Simulation summary

According to PBEsol, Cs3LaIn2S6 [Cm, no. 8] has a calculated band-gap energy of 2.0 eV.